Calculated properties

Compound  Space group  System  experiment  Theory  Remark  Result
Pb$_2$ZnS$_3$  Amm2, #38  -  -  r²SCAN  -  harmonic mean of the directional hole effective masses 0.570 m_0
Ba4Hf3O10  I4/mmm  -2% uniaxial strain along [001]  -  r²SCAN  doubtful  harmonic mean of the directional hole effective masses 1.487 m_0
MgCu$_2$In$_2$S$_5$  Cc, #9  -  -  r²SCAN  -  harmonic mean of the directional hole effective masses 0.718 m_0; energy relative to the ordered Cm structure -1.247 meV/atom
C6H8P2O4S  P21/m  -  -  rev-vdW-DF2  -  harmonic mean of the directional hole effective masses 0.957 m_0
Mg$_2$LuBiO$_6$  R3, #146  -  -  HSEsol  doubtful  harmonic mean of the directional hole effective masses 1.926 m_0
cadmium telluride  P4$_2$/mnm, #136  +1.12% shear deformation between [001] and [110]  unstrained CdTe (zincblende, F-43m): hole mass = 0.66 m_e (77 K)  PBEsol  -  harmonic mean of the directional hole effective masses 0.208 m_0; energy difference ΔE with respect to the unstrained lattice 0.057 meV/atom; shear stress component 0.119 GPa
InB$_2$N$_3$  P6$_3$/m, #176  3 GPa  -  optB88-vdW  -  harmonic mean of the directional hole effective masses 1.579 m_0
RbY$_2$TlSe$_4$  P$\bar{6}$m2, #187  biaxially strained by +2% in the (11$\bar{2}$0) plane  -  LAK  -  harmonic mean of the directional hole effective masses 0.726 m_0
Rb$_2$LaSbTe$_3$S  Pm, #6  -  -  AM05  doubtful  harmonic mean of the directional hole effective masses 0.710 m_0
beta-gallium(II) sulfide  P6$_3$/mmc, #194  +6.75% shear deformation between [11$\bar{2}$0] and [1$\bar{1}$00]  -  rev-vdW-DF2  -  harmonic mean of the directional hole effective masses 0.375 m_0; energy difference ΔE with respect to the unstrained lattice 12.59 meV/atom; shear stress component 2.757 GPa
ordered In$_{0.25}$Sc$_{0.75}$N  Imm2, #44  constrained to the GaSc$_3$N$_4$ lattice  -  GAM  -  harmonic mean of the directional hole effective masses 0.501 m_0
antimony trisulfide  R$\bar{3}$c, #167  -  -  PBEsol  doubtful: it relaxed to a cell whose proportions differ from the given one's by over 8%  harmonic mean of the directional hole effective masses 0.240 m_0; median photon energy of the optical transitions 2.716 eV
CdAl4Sb4Se  R3m  -2.4% uniaxial strain along [11-20]  -  LDA  -  harmonic mean of the directional hole effective masses 0.179 m_0
Na4KI5  R-3m  on the lattice of Na4AgI5  -  r²SCAN  -  harmonic mean of the directional hole effective masses 1.003 m_0
CsNa$_2$PO$_4$  I$\bar{4}$2m, #121  constrained to the CsNa$_2$VO$_4$ lattice  -  optB88-vdW  doubtful  harmonic mean of the directional hole effective masses 2.362 m_0
C4H6O2  P21/c  at 6 GPa  -  r²SCAN+D4  -  harmonic mean of the directional hole effective masses 2.912 m_0
ScAuP$_2$Se$_6$  P$\bar{3}$1c, #163  -  -  r²SCAN+D3(BJ)  -  harmonic mean of the directional hole effective masses 1.018 m_0
Se  R-3  at 1.5 GPa  Se (trigonal, P3121) at ambient pressure: hole mass = 1.4 m_e (density-of-states)  r²SCAN+D3(BJ)  doubtful  harmonic mean of the directional hole effective masses 1.753 m_0
Rb2GeClBr5  I4mm  +1.6% biaxial strain in the (001) plane  -  PBEsol+D3  doubtful  harmonic mean of the directional hole effective masses 1.334 m_0
LiGeBiSe$_3$  P3m1, #156  -  -  rev-vdW-DF2  -  harmonic mean of the directional hole effective masses 0.762 m_0; arithmetic mean of the Voigt and Reuss shear moduli 23.12 GPa; VRH Young's modulus 58.31 GPa; C$_{11}$ 83.24 GPa; C$_{12}$ 26.19 GPa
Ba2Mg2PBiO  Cm  -  -  LDA  doubtful  harmonic mean of the directional hole effective masses 0.296 m_0
ZnTiBr$_6$  Fm$\bar{3}$m, #225  -  -  PBEsol  doubtful  harmonic mean of the directional hole effective masses 0.981 m_0
CaGe$_2$S$_3$  I4/mmm, #139  -  -  TASK  -  harmonic mean of the directional hole effective masses 0.096 m_0
InGaAl5As7  R3m, no. 160  -  -  LDA  -  harmonic mean of the directional hole effective masses 0.227 m_0
C$_8$H$_4$N$_2$S$_2$  P2$_1$/c, #14  2 GPa  -  r²SCAN+D3(BJ)  -  harmonic mean of the directional hole effective masses 2.022 m_0
C$_5$H$_5$FIN  P2$_1$/m, #11  1.5 GPa  -  HSE06+D3  doubtful  harmonic mean of the directional hole effective masses 1.710 m_0
YAlCO  R$\bar{3}$m, #166  uniaxial strain ∥ [11$\bar{2}$0]: -2.4%  -  vdW-DF-C09  -  harmonic mean of the directional hole effective masses 0.424 m_0
InSnO$_3$  P$\bar{3}$1m, #162  -  -  PBEsol  -  harmonic mean of the directional hole effective masses 0.780 m_0; arithmetic mean of the Voigt and Reuss shear moduli 28.50 GPa; VRH Young's modulus 77.01 GPa; C$_{11}$ 160.7 GPa; C$_{12}$ 67.35 GPa
Sr$_2$ScAgO$_6$  Fm$\bar{3}$m, #225  -  -  r²SCAN  doubtful  harmonic mean of the directional hole effective masses 1.270 m_0
C6H8As2  P21/c  at 4 GPa  -  HLE17  -  harmonic mean of the directional hole effective masses 0.413 m_0
ordered GeSe$_{0.5}$Te$_{0.5}$  -  two-dimensional (2D) nanosheet, uniaxial strain ε$_{xx}$ = -1.5%, x ∥ shortest lattice vector  -  LDA  -  harmonic mean of the directional hole effective masses 0.103 m_0; energy difference ΔE with respect to the unstrained lattice 1.366 meV/atom; in-plane uniaxial stress (+ tensile, − compressive) -0.674 N/m
3R-silver aluminate  -  -  -  HLE16  doubtful  harmonic mean of the directional hole effective masses 1.865 m_0